First-principles data

r2SCAN predicts that K2Cr2PuS6 (C2/m) has a K 3p electron count per atom (filled states) of 6.0, a centroid of the occupied K 3p PDOS (E_VBM = 0) of -14.00 eV, a Cr 3d electron count per atom (filled states) of 4.7, a centroid of the occupied Cr 3d PDOS (E_VBM = 0) of -2.22 eV, a Pu 6d electron count per atom (filled states) of 2.4 and a Pu 5f electron count per atom (filled states) of 5.1.
r2SCAN gives MgRh2B2 (Fddd) a Rh 4d electron count per atom (filled states) of 8.3, an occupied Rh 4d band center relative to the Fermi level of -3.75 eV, a B 2p electron count per atom (filled states) of 2.4 and an occupied B 2p band center relative to the Fermi level of -4.09 eV.
r2SCAN predicts that Y3IrS2 (I4/mmm) has an Y 4d electron count per atom (filled states) of 2.0, an occupied Y 4d band center relative to the Fermi level of -3.47 eV, an Ir 5d electron count per atom (filled states) of 8.2, an occupied Ir 5d band center relative to the Fermi level of -2.66 eV, a S 3p electron count per atom (filled states) of 4.7 and an occupied S 3p band center relative to the Fermi level of -5.05 eV.
r2SCAN gives La2Pd3ZnAl4 (P-4m2) a La 5d electron count per atom (filled states) of 2.2, an occupied La 5d band center relative to the Fermi level of -2.16 eV, a La 4f electron count per atom (filled states) of 0.1, an occupied La 4f band center relative to the Fermi level of -1.68 eV, a Pd 4d electron count per atom (filled states) of 9.3 and an occupied Pd 4d band center relative to the Fermi level of -3.57 eV.
r2SCAN+rVV10 gives Cu(IO3)2·2H2O (P21/c) a Cu 3d electron count per atom (filled states) of 9.2, a centroid of the occupied Cu 3d PDOS (E_VBM = 0) of -1.91 eV, a H 1s electron count per atom (filled states) of 0.4, a centroid of the occupied H 1s PDOS (E_VBM = 0) of -7.85 eV, an I 5p electron count per atom (filled states) of 2.2 and a centroid of the occupied I 5p PDOS (E_VBM = 0) of -5.60 eV.
r2SCAN+U+rVV10 predicts that Tl2PbCrCl6 (No. 2) has a Tl 6s electron count per atom (filled states) of 2.0, a centroid of the occupied Tl 6s PDOS (E_VBM = 0) of -4.78 eV, a Tl 6p electron count per atom (filled states) of 0.7, a Pb 6s electron count per atom (filled states) of 2.0, a centroid of the occupied Pb 6s PDOS (E_VBM = 0) of -7.50 eV and a Pb 6p electron count per atom (filled states) of 1.3.
r2SCAN gives ErPtBi (No. 216) a Bi 6p electron count per atom (filled states) of 3.5 and an occupied Bi 6p band center relative to the Fermi level of -3.58 eV.
r2SCAN predicts that Sc4MgAgGa2 (No. 166) has a Ga 4p electron count per atom (filled states) of 3.0 and an occupied Ga 4p band center relative to the Fermi level of -2.29 eV.
r2SCAN+rVV10 predicts that KLiPbCl4 (P21/m) has a K 3p electron count per atom (filled states) of 6.0, a centroid of the occupied K 3p PDOS (E_VBM = 0) of -11.65 eV, a Pb 6s electron count per atom (filled states) of 2.0, a centroid of the occupied Pb 6s PDOS (E_VBM = 0) of -5.80 eV, a Pb 6p electron count per atom (filled states) of 1.2 and a Cl 3p electron count per atom (filled states) of 5.6.
r2SCAN+rVV10 predicts that C16H4F10N4 (No. 2) has a C 2p electron count per atom (filled states) of 2.3, a centroid of the occupied C 2p PDOS (E_VBM = 0) of -5.41 eV, a H 1s electron count per atom (filled states) of 0.7, a centroid of the occupied H 1s PDOS (E_VBM = 0) of -5.35 eV, a N 2p electron count per atom (filled states) of 3.5 and a centroid of the occupied N 2p PDOS (E_VBM = 0) of -3.27 eV.
r2SCAN predicts that Mg7In (No. 139) has an In 5s electron count per atom (filled states) of 1.7, an occupied In 5s band center relative to the Fermi level of -5.62 eV, an In 5p electron count per atom (filled states) of 3.7 and an occupied In 5p band center relative to the Fermi level of -2.50 eV.
r2SCAN+U predicts that Ca3CoScO6 (No. 167) has a Co 3d electron count per atom (filled states) of 7.2, a centroid of the occupied Co 3d PDOS (E_VBM = 0) of -2.06 eV, a Sc 3d electron count per atom (filled states) of 1.3, a centroid of the occupied Sc 3d PDOS (E_VBM = 0) of -2.69 eV, an O 2p electron count per atom (filled states) of 5.2 and a centroid of the occupied O 2p PDOS (E_VBM = 0) of -2.30 eV.
r2SCAN+U gives Rb2PbCuF6 (I4/m) a Rb 4p electron count per atom (filled states) of 6.0, a centroid of the occupied Rb 4p PDOS (E_VBM = 0) of -9.29 eV, a Pb 6s electron count per atom (filled states) of 1.8, a centroid of the occupied Pb 6s PDOS (E_VBM = 0) of -5.25 eV, a Pb 6p electron count per atom (filled states) of 0.7 and a centroid of the occupied Pb 6p PDOS (E_VBM = 0) of -4.27 eV.
r2SCAN predicts that Sb2O5 (No. 65) has a Sb 5s electron count per atom (filled states) of 0.6, a centroid of the occupied Sb 5s PDOS (E_VBM = 0) of -9.20 eV, a Sb 5p electron count per atom (filled states) of 1.1, a centroid of the occupied Sb 5p PDOS (E_VBM = 0) of -5.53 eV, an O 2p electron count per atom (filled states) of 5.1 and a centroid of the occupied O 2p PDOS (E_VBM = 0) of -2.83 eV.
r2SCAN predicts that ScZrRuZn (No. 216) has a Zn 3d electron count per atom (filled states) of 9.9 and an occupied Zn 3d band center relative to the Fermi level of -7.45 eV.
r2SCAN+rVV10 gives Rb3Pa3HfSe8 (No. 166) a Se 4p electron count per atom (filled states) of 4.6 and a centroid of the occupied Se 4p PDOS (E_VBM = 0) of -3.71 eV.